Computed values

* δ-TaNi3 (100)/B3 AlSb (111)B stack, lattice match 3: r2SCAN+rVV10 shortest nearest-neighbour distance across the interface 2.32 Å, interface dipole -0.0734 eV
* MgCu2-type YPt2 (110)/cubic Ge (110) stack: r2SCAN+rVV10 shortest nearest-neighbour distance across the interface 2.44 Å, interface dipole -0.465 eV